| Crystal | Case | Functional | Remark | Average bond length for the stretching mode [angstrom] | Cartesian force constant of the bonded pair projected onto the bond axis [eV/Å²] | d(H···Br) [angstrom] |
|---|---|---|---|---|---|---|
| amorphous SiO2 with a surface OH density of 4.1 nm⁻² | band of the O-H stretch of weakly hydrogen-bonded OH bonded to Si (2 modes per cell) at the reacting site before the step O-H* + O-HfBr3* → (O)2HfBr2* + HBr (earlier: HfBr4 binds at O-H and loses Br as HBr), 1.5 nm² cell | r2SCAN+rVV10 | one small patch, and a learned potential made the glass | 0.966 | 47.3 | 2.61 |